First-principles data

PBEsol predicts that cassiterite (tin dioxide) (+2.4% uniaxial strain parallel to [001]) has an E(ε) − E(0) of 6.128 meV per atom and a uniaxial stress σ (positive in tension) of 6.660 GPa. r²SCAN+rVV10 gives WOBr3 in C2/m (+1% uniaxial strain along [100]) (remark: without LO-TO splitting) a highest-frequency Γ mode without LO–TO splitting of 532 1/cm. r2SCAN gives Al$_3$NAs$_2$ in I$\bar{4}$m2, no. 119 (+3% biaxial strain parallel to (001)) an E(ε) − E(0) of 15.07 meV per atom and a half-trace of the in-plane stress tensor (compression negative) of 4.486 GPa. GW (G0W0@r²SCAN) predicts that ordered Zn$_{0.5}$Hg$_{0.5}$GeO$_3$ in R3, no. 146 has a calculated smallest valence-to-conduction band gap at the same k-point of 2.481 eV. HISS+SOC predicts that GeIBr in Pmn21 has a calculated smallest valence-to-conduction band gap at the same k-point of 2.571 eV. r2SCAN gives ordered Rb$_{0.5}$K$_{0.5}$NaS in P4mm, no. 99 a static dielectric constant of 8.1. r2SCAN predicts that ordered Mg$_{0.4}$Cd$_{0.4}$Zn$_{0.2}$Se in Imm2, no. 44 has a V/N of 26.5 Å^3/atom. r2SCAN gives calcium telluride in P6$_3$/mmc, no. 194 a maximum phonon frequency at Γ (simulation cell) of 177.0 1/cm.